First-principles data

Mg₃ZnPb₂S₄Se₂ (P1), +1.5% biaxial strain parallel to (001), zero out-of-plane strain by PET-OMat-S (machine-learned potential) → strain energy 3.511 meV/atom, mean in-plane stress σ∥ (positive = tensile) 1.350 GPa
V₁₁Co (Immm), +2.4% strain along the [001] axis, no transverse cell relaxation by PET-OMat-S (machine-learned potential) → strain energy 4.873 meV/atom, applied uniaxial stress (σ > 0 for tension) 4.907 GPa
Ir₂Cu₃Al₃ (P3m1), +1.5% biaxial strain parallel to (0001), zero out-of-plane strain by PET-OMAD-S (machine-learned potential) → strain energy 7.162 meV/atom, mean in-plane stress σ∥ (positive = tensile) 5.275 GPa
B₂Al₂NP₃ (P3m1), ε_[11-20] = -0.5%, uniaxial by PET-OMat-S (machine-learned potential) → strain energy 0.226 meV/atom, applied uniaxial stress (σ > 0 for tension) -1.064 GPa
WMo₃S₆Se₂ (Imm2), +5.4% shear, axes [001] and [100] by SevenNet-0+D3(BJ) (machine-learned potential) → strain energy 7.229 meV/atom, shear stress 2.418 GPa
n = 2 Ruddlesden–Popper Sr₃Ti₂O₇, -0.75% biaxial strain parallel to (100) by MACE-MPA-0+D3(BJ) (machine-learned potential) → strain energy 1.400 meV/atom, mean in-plane stress σ∥ (positive = tensile) -2.341 GPa
Ag₄Sn (C2/m), +2.4% biaxial strain parallel to (100) by r2SCAN (remark: doubtful) → strain energy 4.715 meV/atom
W₂SO₅ (P4mm), +2.4% shear, axes [001] and [110] by r2SCAN → strain energy 0.236 meV/atom, shear stress 0.196 GPa